Compound & System & Method & Remark & Result \\
\hline
WCl5 adsorbed on bare bixbyite In2O3(111) & coverage 0.56 per nm², intact & r2SCAN+rVV10 & not checked against measurements; the gap nearly closes, so it's sensitive to the cell and method; at best metastable, as a reacted form is lower in r2SCAN+rVV10 & binding energy to the surface (negative if bound) -3.23 eV \\
Rh(CH$_{2}$CHCH$_{2}$)(CO)$_{2}$ on CO-precovered Rh(211) (7.5 CO/nm²) & 1.07 nm² cell & RPBE//rev-vdW-DF2 & the same calculation in rev-vdW-DF2 missed its lab check on clean surfaces; the layer rearranges into a higher form than its reference, and a lower one may exist & ΔE$_{ads}$ (negative for stable adsorption) 0.87 eV \\
Al(CH$_{3}$CH(CH$_{2}$)CH$_{3}$)3(ads) on Ni$_{2}$Al$_{3}$(10$\bar{1}$1) (Al termination) & - & rev-vdW-DF2 & this method missed its lab check; some starts fell apart, so it may be short-lived & ΔE$_{ads}$ (negative for stable adsorption) -1.48 eV; formation energy E$_{f}$ with respect to solid aluminum and gaseous CH$_{4}$ and H$_{2}$ 6.32 eV \\
Ru(CH2CHCH2)2(cod) adsorbed on Ru(0001) precovered with 7.5 O per nm² & 1.59 nm² cell, cod: 1,5-cyclooctadiene & optB88-vdW//rev-vdW-DF2 & the same calculation in rev-vdW-DF2 missed its lab check on clean surfaces & ΔE$_{ads}$ (negative for stable adsorption) -1.66 eV \\